Simulation summary

## As3In4P(010) surface (space group #8), film thickness 8.5 Å
PBEsol results
computed lowest direct bandgap: 0.946 eV

## NiPtSi8Ti6 (space group #6), neutral platinum on the silicon site (site 4 of 8), 32-atom host supercell, chemical potentials taken from the elemental phases
HSE06 results
remark: doubtful: it includes the strain energy of another functional's geometry
energy of formation: -0.82 eV